According to a mean-field microkinetic model on r2SCAN+rVV10//rev-vdW-DF2 (worse than guessing on published processes), thermal ALD of HfSi onto the Si-terminated HfSi(210) substrate (b < c < a axis convention) with a HfCl₄ → SiCl₄ → H₂ cycle (doses: 10 Pa for 2 s then 100 Pa for 10 s then 100 Pa for 10 s, with 5 s purges) (remark: this model missed its lab check; some by-products' volatility is assumed; no growth of HfSi; that may be false, as this functional puts deposition too far uphill; not yet steady) has a net Hf GPC at 200 °C of 0.00 atoms/nm² and a net Si GPC at 200 °C of 0.044 atoms/nm².